Au2PdIn (No. 216)
functional: r²SCAN
indium 5p occupation number per atom: 2.3
occupied In 5p band center relative to the Fermi level: -3.92 eV

Y3RhZn8 (R3m)
functional: r²SCAN
CIE 1976 lightness: 79
CIELAB a*: 0.00
CIELAB b*: 5
chroma C*: 5

In2O3 (No. 160)
functional: r2SCAN shifted to the HSE06 gap
computed absorption threshold measured from the band-gap energy: 0.50 eV
photon energy at which the direct absorption coefficient reaches 10 μm⁻¹: 3.33 eV
direct-transition absorption coefficient α(589 nm): 0.00 per μm
η_max of an ideal 0.5 μm thick solar cell (direct transitions only): 8.9 %

UPuCl6 (No. 148)
functional: r2SCAN+U
mn* parallel to the (001) plane: 9.4 m0
me* along c: 6.8 m0

Rb2ReO2F4 (C2/m)
functional: r²SCAN
formation energy: -2.52 eV/atom

SrGaC (No. 12)
functional: r²SCAN
formation energy: -0.35 eV/atom

RbNp2Br7 (Cmmm)
functional: r2SCAN+rVV10 shifted to the HSE06 gap
photon energy at which the direct absorption coefficient reaches 1 μm⁻¹: 3.48 eV
computed absorption threshold measured from the band-gap energy: 0.07 eV
photon energy at which the direct absorption coefficient reaches 10 μm⁻¹: 4.51 eV
direct-transition absorption coefficient α(589 nm): 0.00 per μm
η_max of an ideal 0.5 μm thick solar cell (direct transitions only): 1.3 %

LaNi5P2 (Immm)
functional: r²SCAN
stiffness matrix element C11: 243 GPa
stiffness matrix element C12: 98.7 GPa
stiffness matrix element C13: 112 GPa
stiffness matrix element C22: 326 GPa
stiffness matrix element C23: 72.0 GPa
stiffness matrix element C33: 260 GPa